Simulation summary

According to PBEsol on r2SCAN+rVV10 geometries, a short-circuited CoAl/BaTiO₃/CoAl (001) heterostructure with Co-terminated CoAl and with BaTiO₃ in the tetragonal P4mm phase (16 cation planes thick, ending in TiO2 below and BaO above, CsCl-type CoAl strained to fit the film, abrupt single-domain model, polarized toward the top interface) (remark: the same calculation in HSE06 missed its lab check; carriers spilled into the film in r2SCAN+rVV10, so barriers and fields reflect a pinned band edge, not the interface) has an electron barrier Φ_e at the interface with negative bound polarization charge of 0.39 eV, a Φ_n (P pointing toward the interface) of -0.20 eV, a depth of the valence-band maximum below the electrode Fermi level (P away from the interface) of 1.42 eV and a Schottky barrier for holes Φ_Bp (P toward the contact) of 2.01 eV.
According to PBEsol on r2SCAN+rVV10 geometries, an MFM capacitor at V = 0 (film: Pca21 Hf₀.₅Zr₀.₅O₂ (111), both electrodes: Ru (0001)) (thickness: 6 cation planes, alloy: ordered, electrodes: hcp Ru strained to the film, model: abrupt single-domain, P reference: cubic fluorite) (remark: the same calculation in HSE06 missed its lab check) has an electron barrier Φ_e at the interface with negative bound polarization charge of 1.56 eV, a Φ_n (P pointing toward the interface) of 1.74 eV, a depth of the valence-band maximum below the electrode Fermi level (P away from the interface) of 2.46 eV and a Schottky barrier for holes Φ_Bp (P toward the contact) of 2.27 eV.